Computed values

[DFT-LDA] ordered Sn₀.₅Si₀.₅C (Pmm2, #25): electronic density of states near the Fermi level (within about 0.2 eV) = 0.317 states/eV per atom, mean Fermi velocity ⟨vF⟩ = 5.981 10⁵ m/s
[r²SCAN] Cr₈Ru (I4/mmm, #139): electronic density of states near the Fermi level (within about 0.2 eV) = 0.883 states/eV per atom
[WC] cubic LaFeO₃ (Pm3̄m, #221): electronic density of states near the Fermi level (within about 0.2 eV) = 0.451 states/eV per atom, degree of spin polarisation around EF = -54.87 %, maximum site-projected spin moment = 2.650 Bohr magnetons [observed: LaFeO3 (Pnma): ordered moment = 4.6 μB (for Fe)]
[r²SCAN] layered perovskite Sr₂MoO₄: electronic density of states near the Fermi level (within about 0.2 eV) = 0.335 states/eV per atom
[HSE] Mg₄RhPd₂Ag (R3̄m, #166), under biaxial strain of +3% in the (0001) plane: electronic density of states near the Fermi level (within about 0.2 eV) = 0.379 states/eV per atom
[DFT-LDA] Zr₄C₃P (R3̄m, #166): electronic density of states near the Fermi level (within about 0.2 eV) = 0.173 states/eV per atom
[r2SCAN-L] RhPdAs (P6̄2m, #189), -2% strain applied along the [0001] axis: electronic density of states near the Fermi level (within about 0.2 eV) = 0.287 states/eV per atom
[GGA-PBEsol] Ti4NbCo5 (P4/mmm), at 12 GPa (remark: doubtful): electronic density of states near the Fermi level (within about 0.2 eV) = 1.001 states/eV per atom, maximum site-projected spin moment = 0.612 Bohr magnetons
[OFR2] permingeatite (Cu₃SbSe₄), +2% strain along the [001] axis, no transverse cell relaxation: electronic density of states near the Fermi level (within about 0.2 eV) = 0.346 states/eV per atom, energy difference ΔE with respect to the unstrained lattice = 2.115 meV/atom, longitudinal stress in uniaxial tension (+) or compression (−) = 1.726 GPa
[DFT-LDA] Y2Ir2Co (Immm), at 15 GPa: electronic density of states near the Fermi level (within about 0.2 eV) = 0.994 states/eV per atom, degree of spin polarisation around EF = -40.65 %, maximum site-projected spin moment = 0.666 Bohr magnetons
[LAK] ScRuZn₅ (P4/mmm, #123), at the lattice parameters of ScRuAl₅: electronic density of states near the Fermi level (within about 0.2 eV) = 0.620 states/eV per atom
[r²SCAN] Ca2Au3P (R-3m), on the lattice of Ca2Rh3P: electronic density of states near the Fermi level (within about 0.2 eV) = 0.314 states/eV per atom
[GGA-PBEsol] ZrPtGe₄ (P2/m, #10): electronic density of states near the Fermi level (within about 0.2 eV) = 0.527 states/eV per atom
[DFT-LDA] YCo₂NiGa₄ (R3̄m, #166): electronic density of states near the Fermi level (within about 0.2 eV) = 0.577 states/eV per atom
[rMS-RPBEl] La₂RhIn₄Si₂ (I4/mmm, #139): electronic density of states near the Fermi level (within about 0.2 eV) = 0.425 states/eV per atom
[GGA-PBEsol] Cu₄Zn₃ (I4/mmm, #139): electronic density of states near the Fermi level (within about 0.2 eV) = 0.277 states/eV per atom
[GGA-PBEsol] ScIrPdB₂ (I4̄m2, #119), at the lattice parameters of ScIrCoB₂: electronic density of states near the Fermi level (within about 0.2 eV) = 0.297 states/eV per atom, G_VRH = 167.6 GPa, polycrystalline Young's modulus (Hill) = 431.2 GPa, elastic stiffness coefficient c11 = 526.1 GPa, elastic stiffness coefficient c12 = 323.4 GPa, elastic stiffness coefficient c13 = 208.8 GPa
[r²SCAN] Na₂CuSnCl₆ (R3, #146), at p = 1 GPa: electronic density of states near the Fermi level (within about 0.2 eV) = 0.205 states/eV per atom
[r²SCAN] Ti₂GaC (R3m, #160), -2% strain applied along the [11̄00] axis: electronic density of states near the Fermi level (within about 0.2 eV) = 0.298 states/eV per atom, mean Fermi velocity ⟨vF⟩ = 4.667 10⁵ m/s, energy difference ΔE with respect to the unstrained lattice = 5.287 meV/atom, longitudinal stress in uniaxial tension (+) or compression (−) = -6.201 GPa
[HISS] Hf₂ZrCo (Cmc2₁, #36): electronic density of states near the Fermi level (within about 0.2 eV) = 0.678 states/eV per atom
[r2SCAN+SOC] Ta3HgN (Cmcm): electronic density of states near the Fermi level (within about 0.2 eV) = 0.368 states/eV per atom
[HSE] Pb₂Si₅C (P3m1, #156), at the lattice parameters of Sn₂Si₅C: electronic density of states near the Fermi level (within about 0.2 eV) = 0.193 states/eV per atom
[WC] Hf2Ti2Al3 (P6/mmm), +3% uniaxial strain along [1-100], other dimensions held: electronic density of states near the Fermi level (within about 0.2 eV) = 0.514 states/eV per atom
[vdW-DF2] Hg₃PbTe₄ (Pm3̄m, #221): electronic density of states near the Fermi level (within about 0.2 eV) = 0.726 states/eV per atom